Calculated properties

HSE06 hybrid DFT predicts that Cs2LaNO11Th5 (#6) has a volume of 17.4 Å³/atom. r2SCAN+U gives FFeO (#26) a calculated least direct gap of 2.67 eV. a search for surface states (r2SCAN) gives BeSi4O9 (C2) (remark: may differ on a face or cut of like energy) a calculated reach of empty surface states into the gap of 1.52 eV, a calculated reach of filled surface states into the gap of 1.04 eV and a calculated part of the gap that surface states fill of 2.56 eV. r2SCAN meta-GGA predicts that MgO6PbTe (#163) has a shear modulus of 81 GPa and a Young's modulus of 207 GPa. r2SCAN meta-GGA gives the (112) face of Ba2LaO6Re (#12) (remark: on (112), nearest to La and O) an energy of H2's fragments side by side in r2SCAN of -0.39 eV. r2SCAN+rVV10 predicts that ordered CaTe0.5Se0.5 (#227) has a shear modulus of 32 GPa and a Young's modulus of 78 GPa. HSE06 hybrid DFT gives CdHgLi4S8Sn2 (#1) a calculated band gap of 2.78 eV. RPBE gives the (110) face of Heusler GaNi2Ti (#225) (slab: large) an adsorption energy of O by RPBE of -1.50 eV. r2SCAN meta-GGA predicts that Ti3Pt2Au2C2 (R-3m) has a net magnetic moment of 0.00 μB/atom. r2SCAN meta-GGA predicts that GeMg10Te12 (#143) has a volume of 34.2 Å³/atom. r2SCAN meta-GGA gives Al19Sc4Ti3Zr2 (#47) a bulk modulus of 101 GPa. r2SCAN meta-GGA gives the (10-11) face of MgO (#194) (remark: may be polar) a surface energy of 1.89 J/m2. In experiments on MgO (Fm-3m), the mean surface energy is 1 J/m² (298 K, in vacuum or inert gas). r2SCAN+rVV10 gives Cu5NaSi5Sr3Th2 (#160) (remark: the magnetic order is undecided) a net magnetic moment of 0.04 μB/atom. r2SCAN+rVV10 predicts that the (010) face of ordered In0.25Al0.75Sb (#31) has a surface energy of 0.61 J/m2. r2SCAN meta-GGA predicts that FK3Nb2O6 (#139) has a net magnetic moment of 0.00 μB/atom. r2SCAN meta-GGA gives La4CuSb4 (I-42m) a net magnetic moment of 0.00 μB/atom. a learned potential, at 300 K with vibrations, on a structure that the potential relaxed and DFT didn't predicts that Ir2Ru3Si4Zn (#12) has a volume at 300 K with vibrations by a learned potential of 12.72 Å³ per atom. HSE06 hybrid DFT gives Ba4O9Ti2 (#129) a calculated band gap of 3.41 eV. HSE06 hybrid DFT gives As2BaN4 (#97) a net magnetic moment of 0.00 μB/atom. r2SCANh predicts that Co4CrMn3S8 (#81) has a volume of 20.0 Å³/atom. r2SCAN+rVV10 gives Ba2GeLa2Se3 (#51) a formation energy of -1.98 eV/atom. the study of a defect (r2SCAN, against HSE06's band edges) gives the H interstitial in As2B3P (#44) a defect's formation energy in mid-gap, under the growth that favours it of 3.27 eV. HSE06+D3 predicts that S14W3 (#143) has a formation energy of -0.43 eV/atom. r2SCAN meta-GGA predicts that Ca3InTe4 (#221) has a mean surface energy of the equilibrium shape of 0.32 J/m², a share of the equilibrium shape on its main form of face of 100 %, a flatness of the equilibrium shape of 1, an elongation of the equilibrium shape of 1, a sphericity of the equilibrium shape of 0.81 and a formation energy of a 5 nm particle of -1.422 eV per atom. r2SCAN meta-GGA predicts that O4TaTl (#13) has a net magnetic moment of 0.00 μB/atom. r2SCAN meta-GGA gives La8NNa7S14 (#8) a net magnetic moment of 0.00 μB/atom. r2SCAN meta-GGA gives AgCs2PaTe4 (#70) a formation energy of -0.91 eV/atom. r2SCAN+U predicts that H2NiO3 (#19) has a formation energy of -0.84 eV/atom. the study of adsorption in HSE06 (starting from r2SCAN+rVV10's structures) predicts that the (010) face of orthorhombic AgInS2 (slab: large) (remark: at this coverage) has an adsorption energy of H by HSE06 of 0.72 eV. r2SCAN+rVV10 gives ordered Ba0.5Ca0.5O (#62) a formation energy of -3.00 eV/atom. r2SCAN+rVV10 predicts that the (110) face of ordered SnTe0.25Se0.75 (#198) has a surface energy of 0.36 J/m2. r2SCAN meta-GGA predicts that AgAuPdZr (#31) has a shear modulus of 44 GPa and a Young's modulus of 120 GPa.